We ran ωB97X-D3(BJ) on gaseous FSO3H (name: fluorosulfonic acid) and found that its S–F separation is 1.558 Å, its shortest S–O bond distance is 1.415 Å, its maximum bond length d_max(S–O) is 1.568 Å and its internuclear distance of the O–H bond is 0.969 Å.
We ran ωB97X-D3(BJ) on gaseous SF4⁻ (doublet, anion of: sulfur tetrafluoride) and found that its sulfur–fluorine distance (centre to ligand) is 1.754 Å, its smallest angle between two S–F bonds at the same S atom is 89 deg and its maximum F–S–F valence angle is 163 deg.